Cu2CrGeSe4 in I-42m, +3% biaxial strain in the (001) plane by BLYP -> density of states within about 0.2 eV of the Fermi level 0.346 states/eV per atom, spin polarisation near the Fermi level 78.37 %, largest spin moment on one atom 3.816 μB
Re3Pt in Pm-3m by PBEsol -> density of states within about 0.2 eV of the Fermi level 0.869 states/eV per atom, mean Fermi velocity 4.747 10⁵ m/s